First-principles data

formula & symmetry & case & theory & remark & defect formation energy [eV] \\
\hline
MgFe$_6$P$_4$ & P$\bar{6}$m2 & O$_\text{i}^{×}$ defect, vs. pure elements, 33 atoms/cell & PBEsol & - & -0.89 \\
Mg$_7$Au & Fm$\bar{3}$m & O$_\text{i}^{×}$ defect, Au-rich case, periodic cell with 64 atoms & r2SCAN+D3(BJ)-ATM & doubtful & -5.03 \\
Sr3Pd4Sn7 & P-1 & neutral Sn vacancy (5-fold site), 28-atom cell, from the pure elements & r2SCAN+SOC & doubtful: it includes the strain energy of another functional's geometry & 1.31 \\
HfGe$_3$O$_8$ & P2/m & Li$_\text{i}^{×}$ defect, vs. pure elements, 48 atoms/cell & mBEEF & doubtful: it includes the strain energy of another functional's geometry & -0.23 \\
FePtPdNi & I-4m2 & neutral Ni-on-Pd antisite, 32-atom cell, from the pure elements & PBEsol & - & 0.04 \\
In3GaP2Sb2 & R3m & neutral Ga-on-In antisite (next to 4 P), 32-atom cell, from the pure elements & AM05 & doubtful: it includes the strain energy of another functional's geometry & -0.01 \\
Zr$_3$Pt$_2$PdZn$_3$ & P31m & B$_\text{i}^{×}$ defect, vs. pure elements, 27 atoms/cell & r²SCAN & - & 1.20 \\
Pd$_7$Ag & Fm$\bar{3}$m & V$_\text{Ag}^{×}$ defect, Ag-rich case, periodic cell with 32 atoms & SCAN & doubtful: it includes the strain energy of another functional's geometry & 1.34 \\
ScPt$_9$Sn$_2$ & P4/mmm & V$_\text{Pt}^{×}$ defect (site 4 of 4), vs. pure elements, 24 atoms/cell & r²SCAN & - & 1.25 \\
In$_5$AlAs$_3$Sb$_3$ & Pm & V$_\text{In}^{×}$ defect (site 2 of 5), vs. pure elements, 24 atoms/cell & HSE06 & doubtful: it includes the strain energy of another functional's geometry & 3.48 \\
alpha-NbO$_2$ & - & H$_\text{i}^{×}$ defect, O-rich case, periodic cell with 48 atoms & PBEsol & - & 0.51 \\
In$_3$Al$_2$N$_3$As$_2$ & Cm & Li$_\text{i}^{×}$ defect, vs. pure elements, 30 atoms/cell & r2SCAN+SOC & doubtful: it includes the strain energy of another functional's geometry & 0.01 \\
CsVN2 & Fd-3m & neutral Cs interstitial, 32-atom cell, from the pure elements & vdW-DF & doubtful: it includes the strain energy of another functional's geometry & 6.72 \\
VBr$_2$ & P$\bar{3}$m1 & He$_\text{i}^{×}$ defect, V-rich case, periodic cell with 27 atoms & rVV10 & not the ground state & 0.38 \\
Sr$_4$CaAl$_9$ & R$\bar{3}$m & O$_\text{i}^{×}$ defect, vs. pure elements, 28 atoms/cell & r2SCAN+D3(BJ) & - & -4.67 \\
HfTi$_5$C$_3$N$_3$ & P4mm & V$_\text{C}^{×}$ defect (site 3 of 3), vs. pure elements, 48 atoms/cell & r²SCAN & - & 1.30 \\
YRh2NiSi2 & Imma & neutral Rh-on-Si antisite, 36-atom cell, from the pure elements & PBEsol & - & 1.91 \\
Ta3W2Mo4 & P-3m1 & neutral Mo vacancy (next to 4 Ta and 4 W), 36-atom cell, from the pure elements & PBEsol & - & 3.80 \\
SrNiSi$_2$ & R3m & V$_\text{Sr}^{×}$ defect, vs. pure elements, 32 atoms/cell & HSE06 & doubtful: it includes the strain energy of another functional's geometry & 2.32 \\
TiW$_6$ & R$\bar{3}$m & V$_\text{W}^{×}$ defect (next to 3 Ti and 11 W), Ti-rich case, periodic cell with 28 atoms & r2SCAN+SOC & - & 4.91 \\
SrCaAg2As2 & P-3m1 & neutral Ag-on-As antisite, 24-atom cell, from the pure elements & LDA & doubtful: it includes the strain energy of another functional's geometry & 2.02 \\
BaMgAu$_2$Zn$_2$ & C2/m & V$_\text{Zn}^{×}$ defect, vs. pure elements, 24 atoms/cell & r2SCAN+D3(BJ)-ATM & - & 0.90 \\
ZrMo2N3 & P63/mcm & neutral Mo-on-Zr antisite, 36-atom cell, from the pure elements & SCAN+rVV10 & doubtful: it includes the strain energy of another functional's geometry & 1.90 \\
La$_2$TaNbO$_8$ & C2 & Ta$_\text{i}^{×}$ defect, vs. pure elements, 24 atoms/cell & HSE06 & - & 4.32 \\